DFT results

When a sheet of HfTiSe4 (+2% uniaxial strain along a shortest lattice vector) is calculated with r2SCAN meta-GGA, the ionization energy is 5.57 eV.

When AlGa$_{6}$N$_{7}$ (space group C2/m, monoclinic) is calculated with DFT (PBE) (remark: doubtful), the effective mass of electrons is 0.24 mₑ.